DFT results

rev-vdW-DF2 predicts that the reaction Ru(acac)2(CO)2* + O* → Ru(acac)(CO)2* + CH3C(O)2CHC(CH3)O* on Ru(10-15) (acac: acetylacetonate) (remark: a much lower path may exist; DFT didn't follow the whole path) has a Ru-O distance in the transition state (breaking bond) of 2.38 Å, a C-O distance in the transition state (forming bond) of 2.94 Å, a magnitude of the transition state's imaginary frequency (rigid slab) of 119 cm-1, a net Bader charge on the adsorbate in the transition state of -2.35 e and a zero-point correction to the forward barrier of -0.06 eV.